First-principles data

r²SCAN+rVV10, from the optical spectrum run on MgNiIn₄ [Cmcm, no. 63] finished: Drude plasma energy ħω_p = 5.36 eV
r²SCAN, from the optical spectrum run on Y₃MgAl [Cmcm, no. 63] finished: Drude plasma energy ħω_p = 1.53 eV
r²SCAN, from the optical spectrum run on Pt2InGa [Pmmn], wavelength: 920, thickness: 10 finished: Drude plasma energy ħω_p = 6.30 eV
r²SCAN, from the optical spectrum run on rocksalt scandium monoselenide finished: Drude plasma energy ħω_p = 6.01 eV
r²SCAN, from the optical spectrum run on bismuth iridate [Fd3̄m, no. 227] finished: Drude plasma energy ħω_p = 2.72 eV
r²SCAN+rVV10, from the optical spectrum run on TaMo₅ [C2/m, no. 12] finished: Drude plasma energy ħω_p = 7.32 eV
r²SCAN, from the optical spectrum run on Cs2RbAu7 [Cmmm] finished: Drude plasma energy ħω_p = 3.20 eV
r²SCAN, from the optical spectrum run on Bi4Ir6O19 [I23] finished: Drude plasma energy ħω_p = 0.99 eV
r²SCAN, from the optical spectrum run on Sc₈C₃N [R3̄m, no. 166] finished: Drude plasma energy ħω_p = 2.29 eV
r²SCAN, from the optical spectrum run on B2 tin monotelluride finished: Drude plasma energy ħω_p = 6.68 eV
r²SCAN+rVV10, from the optical spectrum run on Hg₃Bi₄Sb₂ [P1̄, no. 2] finished: Drude plasma energy ħω_p = 3.87 eV
PBEsol, from the optical spectrum run on YGe₃ [Cmcm, no. 63], wavelength: 633, thickness: 10 finished: Drude plasma energy ħω_p = 5.22 eV